Compound; Symmetry; System; Functional; Remark; Base-10 logarithm of the solid solubility of nitrogen at 100 °C in atoms per matrix atom; Base-10 logarithm of the solid solubility of nitrogen at 400 °C in atoms per matrix atom; Base-10 logarithm of the solid solubility of nitrogen at 800 °C in atoms per matrix atom
Ta; Im-3m; N in an interstitial position (Nᵢ), under 1 bar of N2, if no compound forms; PBEsol on rescaled r2SCAN geometries; "the same calculation in r2SCAN missed its lab check on heats of solution; beyond the dilute limit, so only a formal value"; 33.2; 16.6; 9.0